## amorphous InGaZnO₄ surface carrying 6.9 × 10¹⁴ OH/cm², band of the O-H stretch of OH bonded to Ga and In (one mode per cell) at the reacting site before the step O-H* + TiCl4 → O-TiCl3* + HCl, 1.2 nm² cell
PBEsol results
remark: such values missed their lab check in r2SCAN+rVV10; one small patch, and a learned potential made the glass
harmonic frequency: 3670 cm⁻¹